{"formula": "S-doped Ru (10-14) GB (model 2, substitution at the expanded site)", "xc": "PET-MAD (a learned potential, grain ang: 18, relaxed ang: 14)", "per-defect segregation energy [eV]": -0.32, "E_GB [J/m^2]": 1.39, "excess free volume [Å]": 0.817}
{"formula": "P for Si in plane 3 (site 1, with 2 Ge and 2 Si as neighbours) at a contact of amorphous Ti0.50(Si,Ge)0.50 on Si0.5Ge0.5, sample 1", "xc": "PET-MAD (a learned potential, unrelaxed)", "segregation energy E_seg from the bulk [eV]": -0.173}
{"formula": "In for Si in the film (site 10, with 4 Ti and 3 Si as neighbours) at a contact of amorphous Ti0.50Si0.50 on Si, wide sample 10", "xc": "HSE06 + SOC", "segregation energy E_seg from the bulk [eV]": -1.71, "change in n-type Schottky barrier height [eV]": -0.0214}
{"formula": "antimony impurity in a cavity of the amorphous Ti0.50(Si,Ge)0.50 overlayer at its contact with the Si0.5Ge0.5 substrate (site 3, neighbouring 4 Ti, 3 Ge and 3 Si, sample 17)", "xc": "DFT-r2SCAN", "volume increase due to the dopant [Å3]": 5.04, "residual energy (dopant removed) [eV]": 0.00039, "absolute residual volume change after dopant removal [Å3]": 0.19}